Simulation summary

NaPdP$_2$ [No. 15] / r2SCAN / volume 17.5 Å³ per atom
GaAsS4 [I-4] / r2SCAN+rVV10 / volume 23.3 Å³ per atom
Cd$_2$CoTeO$_6$ [No. 14] / r2SCAN+U / volume 11.6 Å³ per atom
Mo4NiC2 [I4/mmm] / r2SCAN / volume 12.0 Å³ per atom